Ca2Pd2Ag (Immm, #71); DFT-r2SCAN; electron phonon coupling lambda: 0.15; three lowest branches share of lambda: 45 %; superconducting temperature: 0.00 K; superconducting temperature anisotropic: 0.00 K; Sommerfeld coefficient with phonon enhancement: 4.0 mJ/(K² mol of formula units); states of both spins at Fermi level: 0.30 per eV per atom